Computed values

compound; symmetry; case; functional; remark; result
reaction CuI(g) + SiH2Cl2(g) → Cu(SiHCl2)(g) + HI(g); -; -; PW6B95-D3(BJ)//ωB97X-D3(BJ); not checked against measurements; reaction enthalpy at 298 K 97.9 kJ/mol
the reaction N2O* → NO* + N* on Mo(110) precovered with 8.9 Cl per nm²; -; 1.12 nm² cell; optB88-vdW//rev-vdW-DF2; "not checked against measurements; the layer rearranges into a higher form than its reference, and a lower one may exist; an adsorbed state may be short-lived"; reaction energy (each species adsorbed separately) -1.58 eV
amorphous In-Ga-Zn-O (In:Ga:Zn = 1:3:6); -; "Zn atom (bonded to 4 O; 3.70 Å from the defect) at interstitial H (charge +1; as a hydroxyl; nearest metals Ga at 2.5 Å, Zn at 2.6 Å, In at 3.0 Å, Zn at 3.0 Å and Zn at 3.1 Å)"; HSE06 on r²SCAN geometries; "such values missed their lab check; a learned potential made the glass"; quadrupole coupling C_Q of ⁶⁷Zn 17.2 MHz
4H-SiC; P63mc; Si on C's site next to Ti on Si's site, 4H polytype, charge -1, spin 1/2, on the quasi-cubic site of C and the quasi-cubic site of Si, about Cs symmetry, nucleus: Si with 4 C at 1.84 to 1.89 Å, 3.16 Å from the atom with the most spin, mean of 2 alike; HSE06 hybrid DFT; the isotropic part lacks core polarization; "isotropic ²⁹Si hyperfine coupling a -10.9 MHz; axial ²⁹Si hyperfine coupling b (A∥ = a + 2b) -0.73 MHz"
Mo3Si (molybdenum silicide); No. 223; bismuth diffusion via vacancies, occupying the Mo lattice site, associated with a missing Mo atom; r2SCAN meta-GGA; "this method missed its lab check; an upper bound"; activation energy of diffusion at a fixed vacancy concentration 1.50 eV
reaction IrO(Cp)* → Ir(Cp)* + O* on Ir(100); -; -; optB88-vdW//rev-vdW-DF2; "this method puts whole depositions too far uphill; an adsorbate's ring lies on the surface, and has nearly left its metal"; reaction energy (each species adsorbed separately) -0.36 eV
InGaZnO4 (amorphous, quench rate = 270 K/ps); -; "O atom (bonded to 1 In and 3 Zn; 3.70 Å from the defect) at an O vacancy with one H 4.0 Å away (charge -1; as H on metal; the missing O was bonded to 2 In and 1 Ga; the metals nearest to the vacant site are Zn at 1.7 Å, In at 2.0 Å, In at 2.5 Å, Zn at 3.0 Å and Ga at 3.5 Å)"; r2SCAN meta-GGA; "not checked against measurements; a learned potential made the glass; it may ionize in a larger cell; metals trap two of the electrons, and in HSE06 such forms are almost never as stable as charge +1; without the cell's charged background, about 0.2 eV higher per unit of positive charge; with the core hole its sign may differ"; "initial-state O 1s binding-energy shift (relative to its element's mean in the defect-free film) -0.08 eV; initial-state O 1s binding-energy shift (relative to the same atom without the defect) -0.48 eV"
BH2OC(CH3)(CHC(CH3)(O))* → BHOC(CH3)(CHC(CH3)(O))* + H* on Rh(100); -; -; harmonic transition-state theory on rev-vdW-DF2; "this method missed its lab check on barriers; a bond is so stretched that an adsorbate may be little more than its pieces"; log10 of the backward rate constant in s⁻¹ (300 °C, per site at unit coverages) 7.1
initially bare tetragonal SrTiO3(001), SrO-ended, after replacing 9.9 O per nm² by S; -; reaction O(surface) + H2S(g) → S(surface) + H2O(g), 1.21 nm^2 surface supercell; HSE06//r²SCAN+rVV10; "not checked against measurements; the slab may be too thin; this coverage is unstable against its neighbours, or a lower structure was missed"; "mean reaction energy (from zero up to this coverage) 0.08 eV; mean reaction energy (from 7.4 per nm² up to this coverage) 1.26 eV"
bare GaAs(110); -; band of the antisymmetric Mo-O stretch of O bonded to Ga and Mo (one mode per cell) at the reacting site after the step MoO2Cl2 → MoO2Cl* + Cl*, 1.4 nm² cell; DFT (PBEsol); the product may have lower forms; mean length of the stretching bonds 1.732 Å
the reaction Hf(N(CH3)2)4(NH2)* → Hf(N(CH3)2)3(NH2)* + N(CH3)2* on Hf/N-terminated HfN(100); -; -; harmonic transition-state theory on r²SCAN+rVV10//rev-vdW-DF2; the same calculation in rev-vdW-DF2 missed its lab check on barriers; "log10 of the forward rate constant in s⁻¹ (200 °C) 6.2; log10 of the forward rate constant in s⁻¹ (300 °C) 7.5; log10 of the forward rate constant in s⁻¹ (400 °C) 8.3; log10 of the backward rate constant in s⁻¹ (300 °C, per site at unit coverages) 1.2"
monoclinic HfO2; P21/c; Sr on Hf's site next to interstitial Cu, charge 0, spin 1/2, about C1 symmetry, nucleus: Hf with 7 O at 2.04 to 2.24 Å and 1 Cu at 2.55 Å, 2.55 Å from the atom with the most spin; PBEsol on HSE06 geometries; -; net spin on the atom (in its Voronoi cell) -0.005 electrons